Computed values

| Formula | Space group | Method | Result |
|---|---|---|---|
| WCr$_3$O$_5$N | P1 | r2SCAN+U | density 7.02 g/cm³; energy above competing phases 104 meV/atom |
| Ti$_2$CsAsTe$_2$ | P4/mmm | r2SCAN meta-GGA | density 4.93 g/cm³; energy above competing phases 181 meV/atom; cohesive energy 3.83 eV/atom; states at Fermi level 0.30 per eV per atom |
| Fe$_2$SeS$_3$ | Pc | r2SCAN+rVV10 | density 5.63 g/cm³; energy above competing phases 25 meV/atom; cohesive energy 4.12 eV/atom |
| CuCs$_2$O$_3$ | C2/c | r2SCAN meta-GGA | density 4.30 g/cm³; cohesive energy 3.17 eV/atom |